First-principles data

| Crystal | Symmetry | System | Theory | (0/-1) acceptor level above the valence band [eV] | (0/-1) acceptor level below the conduction band [eV] | (-1/-2) double acceptor level above the valence band [eV] | (-1/-2) double acceptor level below the conduction band [eV] |
|---|---|---|---|---|---|---|---|
| monoclinic Ag2CdSiTeSe3 | Cm, no. 8 | cadmium monovacancy | r²SCAN+rVV10 with HSE06 band edges | 0.28 | 0.93 | 0.34 | 0.87 |